Simulation summary

Calculations on tetragonal CaSn₂Sb (P4/mmm) with MS-B86bl (remark: doubtful) yield an average band velocity magnitude at E_F of 7.085 10⁵ m/s.

With GAM, we obtain for rhombohedral Sr₂RuGa (R3m) (remark: doubtful) an average band velocity magnitude at E_F of 3.088 10⁵ m/s.